DFT results

When silver chromium disulfide [R3m] ((0001) in-plane biaxial strain of +2%, no out-of-plane cell relaxation) is calculated with DFT-PBEsol, the net magnetization is 0.8 μ_B/atom.